DFT results

According to PBE+D3(BJ), trigonal NbWS2Se2 (No. 156) has a C33 of 70.16 GPa, a C44 of 11.77 GPa and a νH of 0.259. At the GGA-PBE level, tetragonal Mg4BaSi3 (No. 123) shows a C33 of 99.82 GPa, a C44 of 45.62 GPa, a νH of 0.181, a polycrystalline longitudinal elastic wave velocity vl of 6.103 km s⁻¹, a vt (polycrystal) of 3.809 km s⁻¹ and an elastic-constant Debye temperature TD of 439.5 K. At the GGA-PBE level, trigonal GaSc2N3 (No. 164) (on the lattice of Sc2AlN3) shows a C33 of 456.6 GPa, a C44 of 102.5 GPa, a νH of 0.272, a polycrystalline longitudinal elastic wave velocity vl of 8.722 km s⁻¹, a vt (polycrystal) of 4.884 km s⁻¹ and an elastic-constant Debye temperature TD of 739.4 K. According to GFN1-xTB (tight binding), PbGe2Si7 (R3m) has a C33 of 124.2 GPa and a C44 of 25.64 GPa.